| compound | system | theory | remark | result |
|---|---|---|---|---|
| organosilicate glass (SiCOH) with one methyl group to each Si (modelled as Si22C22O33H66) | reaction Si-CH3 + HBr → Si-Br + CH4 of one molecule with one Si-CH3 bond, at one 1.84 Å bond picked for a low transition state, with the attacked Si bonded to 3 O and 1 C, and the leaving C to 3 H and 1 Si at angles of 111°, 111° and 112° to the bond | r²SCAN+rVV10 | this method missed its lab check on reaction energies; the glass is a bond-switching model | Gibbs free energy of reaction at 25 °C with the byproduct released to the gas phase and each gas at 1 bar -0.87 eV; Gibbs free energy of reaction at 400 °C with the byproduct released to the gas phase and each gas at 1 bar -0.84 eV; Gibbs free energy of reaction at 900 °C with the byproduct released to the gas phase and each gas at 1 bar -0.76 eV |
| borophosphosilicate glass with three B and two P to 14 Si (modelled as Si28B6P4O75) | reaction Si-O + HCl → Si-Cl + H-O of one molecule with one Si-O bond, at one 1.61 Å bond picked for a low transition state, with the attacked Si bonded to 4 O, and the leaving O to 2 Si at an angle of 140° to the bond | r²SCAN+rVV10 | this method missed its lab check on reaction energies; the glass is a bond-switching model; the attacked bond doesn't fully break | reaction Gibbs energy at 25 °C and 1 bar partial pressure of each gas 1.03 eV; reaction Gibbs energy at 400 °C and 1 bar partial pressure of each gas 1.63 eV; reaction Gibbs energy at 900 °C and 1 bar partial pressure of each gas 2.39 eV |
| amorphous phase of InGaZnO4 | reaction In-O + HCl → In-Cl + H-O of one molecule with one In-O bond, one representative 2.09 Å In–O bond, attacked In bonded to 5 O, leaving O bonded to 1 Ga, 1 Zn and 1 In at 102° and 137° to the bond | r²SCAN+rVV10 | this method missed its lab check on reaction energies; a learned potential made the glass; other bonds change too; the search is unsure in glasses with a metal; the molecule falls apart with no barrier; the attacked bond doesn't fully break | reaction Gibbs energy at 25 °C and 1 bar partial pressure of each gas 1.45 eV; reaction Gibbs energy at 400 °C and 1 bar partial pressure of each gas 2.07 eV; reaction Gibbs energy at 900 °C and 1 bar partial pressure of each gas 2.87 eV |
| amorphous SiO_x (x = 1.75) in a supercell of composition Si40O70 | reaction Si-O + HBr → Si-Br + H-O of one molecule with one Si-O bond, single typical site: bond length 1.62 Å, Si under attack with 4 O neighbors, departing O with 2 Si neighbors and a bond angle of 127° | r²SCAN+rVV10 | this method missed its lab check on reaction energies; the glass is a bond-switching model; the attacked bond doesn't fully break | reaction Gibbs energy at 25 °C and 1 bar partial pressure of each gas 1.94 eV; reaction Gibbs energy at 400 °C and 1 bar partial pressure of each gas 2.52 eV; reaction Gibbs energy at 900 °C and 1 bar partial pressure of each gas 3.27 eV |